Simulation summary

Zn–F bond scission of ZnF* to Zn* + F* over Mo(110) | r²SCAN+rVV10//rev-vdW-DF2 (remark: the same calculation in rev-vdW-DF2 missed its lab check; the saddle is mainly another motion than the bond's breaking) | activation energy from the adsorbed reactant 0.05 eV
surface-bound AlH2(acac) on Ni(111), acac: acetylacetonate | optB88-vdW//rev-vdW-DF2 (remark: the same calculation in rev-vdW-DF2 missed its lab check on binding energies; a bond is so stretched that an adsorbate may be little more than its pieces; a pose with a barely broken bond is lower; some starts fell apart, so it may be short-lived) | Gibbs adsorption energy within the harmonic approximation at 200 °C and 10 Pa -0.67 eV | Gibbs adsorption energy within the harmonic approximation at 300 °C and 10 Pa -0.37 eV | Gibbs adsorption energy within the harmonic approximation at 400 °C and 10 Pa -0.08 eV
solid Fe(C7H16N3)2(tmeda) (C7H16N3 has SMILES CC(C)[N-]N=NC(C)(C)C), molecular crystal, sp. gr. C2/c, Z(primitive) = 2 | r²SCAN+rVV10//rev-vdW-DF2 (remark: the same calculation in rev-vdW-DF2 missed its lab check on differences between like compounds) | static sublimation energy without vibrational contributions 154.2 kJ/mol | latent heat of sublimation at 298 K, estimated by subtracting 2RT from the static energy 149.2 kJ/mol
sphalerite ZnSe, Li interstitial defect | r²SCAN with HSE06 band edges (remark: a lower state may be missing) | most positive stable charge state 1 e | lower end of the stable charge-state range 0.00 e
SiCH3(ads) → CH3(ads) + Si(ads) on the Ir(111) surface | r²SCAN+rVV10//rev-vdW-DF2 (remark: the same calculation in rev-vdW-DF2 missed its lab check) | activation energy from the adsorbed reactant 1.58 eV
gas-phase dissociative electron attachment e⁻ + GeCl3(dmp) → GeCl2(dmp)⁻ (rearranged) + Cl, dmp: 3-dimethylaminopropyl | ωB97M-V//ωB97X-D3(BJ) (remark: not checked against measurements) | thermodynamic threshold (T = 0 K) 1.18 eV
Si2ON2 (space group Cmc21), interstitial Ar, with the pure elements as reservoirs | HSE06 hybrid DFT (remark: a lower state may be missing; not checked against measurements) | formation energy for EF in the middle of the band gap 2.63 eV | defect formation energy of the 0 charge state for EF at the valence band edge 2.63 eV
polar dissociation of an isolated SiH2Br2 molecule to SiH2Br⁺ and Br⁻ by electron impact | r²SCAN-D4//ωB97X-D3(BJ) (remark: not checked against measurements) | thermodynamic threshold (T = 0 K) 8.47 eV
beta-Si3N4 (space group P63/m), Nb-for-Si substitution, μ_tot(q = +1) = 0 μB, μ_tot(q = 0) = 1 μB | HSE06 hybrid DFT | configuration coordinate displacement ΔQ for the +1/0 transition 1.28 amu^½ Å | peak atomic displacement for the +1/0 charge-state pair 0.10 Å
gaseous GeH2(OMe2), name: (dimethyl ether)dihydridogermanium | PBE0-D3(BJ)//ωB97X-D3(BJ) (remark: not checked against measurements) | vertical IP 7.98 eV | adiabatic ionization potential 7.27 eV | adiabatic electron affinity EA_ad (anion fragments into a weakly bound complex) 0.70 eV | E(neutral) − E(anion) at the optimised anion geometry (weakly bound fragments) 1.36 eV
reaction Al(CH3CH(CH2)CH3)2I* → Al(CH3CH(CH2)CH3)I* + CH3CH(CH2)CH3* on Al-terminated θ-CuAl2(001) | harmonic transition-state theory on r²SCAN+rVV10//rev-vdW-DF2 (remark: the same calculation in rev-vdW-DF2 missed its lab check on barriers; an earlier saddle may be higher; no saddle was found on the path) | log10 of the forward rate constant in s⁻¹ at 200 °C 8.8 | log10 of the forward rate constant in s⁻¹ at 300 °C 9.6 | log10 of the forward rate constant in s⁻¹ at 400 °C 10.3 | log10 of the reverse rate constant in s⁻¹ at 300 °C, per site at unit coverages 8.8 | log10 of the probability of reaction per surface impingement from the gas at 300 °C 0.0
alpha-quartz SiO2, P–N defect pair (P_Si–N_O), charge +1, spin 1/2, about C1 symmetry, nucleus: O with 2 Si at 1.60 to 1.62 Å, 2.69 Å from the atom with the most spin | HSE06 hybrid DFT | atomic p spin population ρp (PAW sphere) 0.033 electrons
TaCp(NH)(CO) adsorbed on N-terminated ε-TaN(10-11) | rev-vdW-DF2 | net charge of the adsorbed species by Bader analysis -0.98 e | Δφ on adsorption at 1.12 nm² per adsorbate -0.45 eV | wavenumber of the stiffest harmonic adsorbate mode 3390 cm^-1
hydroxylated α-Al2O3(0001), with 5.1 terminal OH and 5.1 bridging OH per nm², reaction O-H* + HfCl4 → O-HfCl3* + HCl (first ligand exchange), lateral cell size 1.37 nm² | HSE06-D3(BJ)//r²SCAN+rVV10 | lowest unoccupied orbital energy of the slab on the vacuum scale after the step, once any gaseous product has left -2.26 eV
polar o-HfO2 (110) (bulk Pmn2_1, free-standing slab, 5 cation layers), indices based on a 3.4 × 5.1 × 3.8 Å unit cell, +1.5% in-plane biaxial strain, no adsorbates | r²SCAN+rVV10 (remark: not checked against measurements) | average cation Bader charge in cation layer 1 from the surface (averaged over both surfaces) 2.62 e | average cation Bader charge in cation layer 2 from the surface (averaged over both surfaces) 2.66 e | average cation Bader charge in cation layer 3 from the surface (averaged over both surfaces) 2.66 e
TiN(111), with a full layer of O in the places of the next N, and H on one O in three, carrying the product of O-H* + RuCp2 → O-Ru(C5H5)* + CpH, H2 adsorbed, 0.93 nm² cell, gas at 10 Pa | transition-state theory on rev-vdW-DF2//r²SCAN+rVV10 (remark: not checked against measurements) | log10(θ) at adsorption-desorption equilibrium for the intact molecule, 250 °C, reactions ignored -7.8